Calculated properties

Calculations on the neutral nitrogen vacancy (V_N) in CdHf6N4 (Cmcm) (N-rich regime) with r²SCAN yield a defect formation enthalpy ΔH_f of 3.3 eV.
With r2SCAN+rVV10, we obtain for the neutral tellurium vacancy (V_Te) in rhombohedral bismuth telluride (Te-rich regime) a defect formation enthalpy ΔH_f of 1.8 eV.
With r2SCAN+rVV10, we obtain for the neutral tellurium vacancy (V_Te) in InSbTe4 (C2/m) (Te-rich regime) a defect formation enthalpy ΔH_f of 0.4 eV.
With r²SCAN, we obtain for a neutral N vacancy in InZr3N2 (P63/mmc) (N-rich) a defect formation enthalpy ΔH_f of 3.7 eV.